Simulation summary

| Formula | Space group | Functional | Remark | Bulk modulus [GPa] |
|---|---|---|---|---|
| Ni3Pd | I4/mmm | MACE-MPA-0 (machine-learned potential) | - | 194 |
| Li$_2$ReBr$_5$Cl | P1 | rVV10 | not the ground state | 19 |